Computed values

formula  symmetry  system  method  remark  vacuum work function [eV]
ZrPt₆Zn₅  Cmmm, no. 65  (010)-oriented surface, 12.0 Å film  r²SCAN+SOC  -  4.78
Hf₂Ti₄In₂C  I4/mmm, no. 139  (101)-oriented surface, 19.6 Å film  vdW-DF3-opt2  -  4.49
Ru₂Co₃Ni  P3m1, no. 156  (11-20)-oriented surface, 7.8 Å film  hybrid DFT (HSE06)  doubtful  4.27
Ho₂SbO₂  I4/mmm, no. 139  (100)-oriented surface, 3.8 Å film  hybrid DFT (HSE06)  doubtful: this k-mesh is coarse for a metal  4.71
In₃Sb₂  P-3m1, no. 164  (10-10)-oriented surface, 17.0 Å film  MGGAC  -  4.29
Hf₂TiS₆  -  neutral missing S atom in a sheet, 36-atom cell  DFT (PBEsol)  doubtful  5.27
W5As4  -  (110) film, about 14 Å thick  rVV10  -  4.29
LaPd₂GeSb  P4/nmm, no. 129  (110)-oriented surface, 8.9 Å film  DFT (r2SCAN)  -  4.11
CaLaSi₂  Cmcm, no. 63  (001)-oriented surface, 6.6 Å film  DFT (r2SCAN)  -  3.50
ScZr₃Cu₄  P4/mmm, no. 123  (110)-oriented surface, 6.8 Å film  DFT (PBEsol)  -  3.75
LaCuRhGe₂  I-4m2, no. 119  (100)-oriented surface, 4.2 Å film  DFT (r2SCAN)  -  3.74
LaY5As6  C2/m  (010) surface, 6.2 Å film  DFT (r2SCAN)  -  3.85
YbNiGa  Pnma, no. 62  (001)-oriented surface, 3.7 Å film  HSEsol  -  2.69
PtPd₅  C2/m, no. 12  (100)-oriented surface, 6.7 Å film  DFT (r2SCAN)  -  5.35
Sc₃Rh₄Zn  R-3m, no. 166  (10-10)-oriented surface, 5.1 Å film  hybrid DFT (HSE06)  -  3.59
TaPd₂Cu  P4/mmm, no. 123  (110)-oriented surface, 4.0 Å film  hybrid DFT (HSE06)  -  4.39
Ta₄NbMo₅  P4/mmm, no. 123  (110)-oriented surface, 4.5 Å film  HSEsol  -  4.68
AuSnBi₂  Pmmn, no. 59  (100)-oriented surface, 5.9 Å film  PBEsol+D3(BJ)  -  4.28
ZrRuRhGa  F-43m, no. 216  (110)-oriented surface, 11.0 Å film  DFT (PBEsol)  -  4.26
Hf2NiC  Cmcm  (001) surface, 6.7 Å film  hybrid DFT (HSE06)  -  3.34
Hf2RuRh  P4/mmm  (110) surface, 6.8 Å film  vdW-DF3-opt2  -  4.54
Fe₄Al₃  -  slab cut parallel to the (001) plane, about 10 Å thick ({100} on the underlying cubic axes)  DFT (r2SCAN)  -  3.65
Sr₅MgIn₄  -  slab cut parallel to the (110) plane, about 9 Å thick  hybrid DFT (HSE06)  -  3.17
NbPt  -  (100) film, about 9 Å thick, with Ti for the outermost Nb  DFT (PBEsol)  -  4.44